DFT results

HISS predicts that a (11-20)-oriented ordered Sn0.2Ge0.8Se0.8Te0.2 surface [R3m] (4.0 Å thick film) has a computed smallest valence-to-conduction band gap at the same k-point of 1.657 eV.

HSE12 predicts that Ca3Mg3In2Ga [P-62m] (remark: doubtful) has a density of electronic states g(E) within roughly 0.2 eV on either side of the Fermi level of 0.402 states/eV per atom.

PBEsol gives a (100) film of BaAuSn (about 10 Å thick (on the ordered crystal's own axes)) a density of electronic states g(E) within roughly 0.2 eV on either side of the Fermi level of 0.455 states/eV per atom.

optB88-vdW predicts that a substitutional aluminum impurity at the germanium site (AlGe) (site 1 of 2) in ordered Ge0.375Si0.625 [I-42m] (1 of 24 replaced) (remark: doubtful: it includes the strain energy of another functional's geometry) has an energy of substitution of 0.31 eV.